Calculated properties

ordered In₀.₂₅Ga₀.₇₅N [Cm, No. 8] by DFT-PBEsol -> volume 12 Å³/atom
MgZnSe2 [P3m1], P3m1 order with 38% unlike pairs by GLLB-SC -> calculated E_gap 3.1 eV